Simulation summary

| Crystal | System | Method | Remark | C_Q(¹⁷O) [MHz] | Quadrupolar asymmetry |
|---|---|---|---|---|---|
| amorphous InGaZnO4 | O atom (bonded to 2 In, 1 Ga and 2 Zn; 3.01 Å from the defect) at an O vacancy (charge 0; the missing O was bonded to 1 In, 1 Ga and 2 Zn; nearest metals In at 1.7 Å, Zn at 1.9 Å, Zn at 2.1 Å, Ga at 2.6 Å and In at 3.3 Å) | r²SCAN | such values missed their lab check; a learned potential made the glass | 1.29 | 0.55 |
| amorphous In-Ga-Zn oxide (In:Ga:Zn = 1:1:2) | O atom (bonded to 1 Ga and 2 Zn; 2.85 Å from the defect) at an O vacancy holding two H (charge +2; as one H on metal and a hydroxyl; the missing O was bonded to 1 In and 3 Zn; nearest metals Zn at 2.0 Å, Zn at 2.0 Å, In at 2.1 Å, Zn at 2.4 Å and Zn at 3.6 Å) | r²SCAN | such values missed their lab check; a learned potential made the glass | 5.39 | 0.33 |